DFT results

Task: estimate the HSE06 ΔSCF on r2SCAN+rVV10 geometries result for a surface Si atom (bonded to 3 N, and to C of the adsorbate; 0.2 Å below the adsorbate-free surface's top heavy atom; one of 2 alike) beside reacted SiH3(NiPr2) (split into C6H14NSi (on N and Si), H (on Si) and 2 × H (on N)) on bare (0001)-oriented β-Si3N4 surface (coverage 0.67 per nm²) (remark: its lab check passed, but had no case like this; the surface is metastable, as it has a lower form; other products may be lower).
Answer: Si 2p3/2 core-level binding energy (CLBE, from the surface's pre-adsorption vacuum level, aligned to one measured peak) 106.97 eV and E_B(Si 2p3/2) − E_B(substrate Si 2p3/2) 0.16 eV